With r2SCAN+rVV10, we obtain for Sn2SeCl2 [#164] a net magnetic moment of 0.00 μB per atom.